{"compound": "HfSeTe", "space_group": "P3m1", "system": "sheet, 2 layers", "method": "r2SCAN+rVV10", "remark": "doubtful", "vacuum work function [eV]": 4.91}
{"compound": "Hg5Se2Te3", "space_group": "C2", "method": "Stillinger-Weber (force field)", "lowest ω_opt(Γ) (< 0 if imaginary) [cm^-1]": 53.11}
{"compound": "Cd2ZrTiO6", "space_group": "R3", "method": "GGA-PBEsol", "direction-averaged hole mass mh (harmonic mean) [m₀]": 1.518, "Voigt–Reuss–Hill shear modulus [GPa]": 40.63, "Hill Young's modulus EH [GPa]": 111.6, "Γ-point frequency of the computational cell's topmost phonon branch [cm^-1]": 675.0, "mixing energy relative to CdZrO3 and CdTiO3 in the R32 structure [meV/atom]": -0.993, "ν_VRH": 0.373}
{"compound": "Na2SeO4", "space_group": "Fddd", "method": "r²SCAN", "static dielectric constant ε0": 5.7}